First-principles data

second intermediate (Int2) in aqueous F⁻ cleavage of the Si-O bond in the Si(OH)F2-OSiH3 SiO2 cluster model, 4 further explicit waters, etchant at 1 mol/L, associative path; at this point: adduct
functional: B3LYP-D4/C-PCM
Si-O distance (bond to the leaving group): 1.741 Å

the third transition state in the aqueous cleavage of the Si-O bond of Si(NH2)(OH)2-OSiH3 (a cluster model of silicon oxynitride) by two HF, 3 further explicit waters, etchant at 1 mol/L, its parts already together, associative path; at this point: 3 H transfers
functional: B3LYP-D4/C-PCM
Si-O distance (bond to the leaving group): 1.831 Å
magnitude of the imaginary frequency: 478 cm-1

first TS on the Si–O cleavage pathway for attack of HF together with H3O⁺ on the SiGe model cluster SiH2(GeH3)-OH in water, 3 further explicit waters, etchant at 1 mol/L, its parts already together, associative path; at this point: Si-F forms and 3 H transfers
functional: B3LYP-D4/C-PCM
Si-O distance (bond to the leaving group): 1.774 Å
magnitude of the imaginary frequency: 245 cm-1
Si-F distance (forming bond): 2.207 Å
angle between the forming bond and the bond to the leaving group: 175 degrees

first intermediate in the aqueous cleavage of the Si-O bond of Si(OH)3-OH by water (helped by NH3), 3 further explicit waters, etchant at 1 mol/L, associative path; at this point: adduct
functional: B3LYP-D4/C-PCM
Si-O distance (bond to the leaving group): 1.690 Å

fourth transition state in the aqueous cleavage of the Si-O bond of SiF3-OSi(OSiH3)3 (a cluster model of SiO2) by water (helped by H3PO4), 3 further explicit waters, etchant at 1 mol/L, associative path; at this point: Si-O breaks
functional: B3LYP-D4/C-PCM
Si-O distance (bond to the leaving group): 2.194 Å
magnitude of the imaginary frequency: 125 cm-1

second transition state in the aqueous cleavage of the Si-O bond of SiH3-OH by OH⁻, 3 further explicit waters, etchant at 1 mol/L, associative path; at this point: Si-O breaks
functional: B3LYP-D4/C-PCM
Si-O distance (bond to the leaving group): 2.710 Å
magnitude of the imaginary frequency: 66 cm-1

fourth transition state in the aqueous cleavage of the Si-O bond of Si(NH2)3-OSiH3 (a cluster model of silicon oxynitride) by F⁻ with NH4⁺, 3 further explicit waters, etchant at 1 mol/L, its parts already together, associative path; at this point: Si-O breaks
functional: B3LYP-D4/C-PCM
Si-O distance (bond to the leaving group): 2.781 Å
magnitude of the imaginary frequency: 63 cm-1

second transition state in the aqueous cleavage of the Si-O bond of SiF3-OHf(OH)3 (a cluster model of a silicate of Hf) by F⁻, 3 further explicit waters, etchant at 1 mol/L, associative path; at this point: 2 H transfers
functional: B3LYP-D4/C-PCM
Si-O distance (bond to the leaving group): 1.639 Å
magnitude of the imaginary frequency: 802 cm-1

first intermediate in the aqueous cleavage of the Si-O bond of SiF3-OGa(OH)2(H2O) (a cluster model of a silicate of Ga) by OH⁻, 3 further explicit waters, etchant at 1 mol/L, associative path; at this point: adduct
functional: B3LYP-D4/C-PCM
Si-O distance (bond to the leaving group): 1.602 Å

second intermediate in the aqueous cleavage of the Si-O bond of Si(OH)3-OGe(OH)3 (a cluster model of SiGe's oxide) by HF2⁻ with NH4⁺, 3 further explicit waters, etchant at 1 mol/L, its parts already together, associative path; at this point: adduct
functional: B3LYP-D4/C-PCM
Si-O distance (bond to the leaving group): 1.912 Å
Si-F distance (new bond): 1.689 Å
angle between the new bond and the bond to the leaving group: 178 degrees

second transition state in the aqueous cleavage of the Si-O bond of Si(OSi(OH)3)F2-OSi(OH)3 (a cluster model of SiO2) by water (helped by H3PO4), 3 further explicit waters, etchant at 1 mol/L, associative path; at this point: H transfer
functional: B3LYP-D4/C-PCM
Si-O distance (bond to the leaving group): 1.706 Å
magnitude of the imaginary frequency: 533 cm-1

first intermediate in the aqueous cleavage of the Si-O bond of Si(OH)F2-OSi(OH)3 (a cluster model of SiO2) by HO2⁻ (keeping its O-O bond), 3 further explicit waters, etchant at 1 mol/L, associative path; at this point: adduct
functional: B3LYP-D4/C-PCM
Si-O distance (bond to the leaving group): 1.653 Å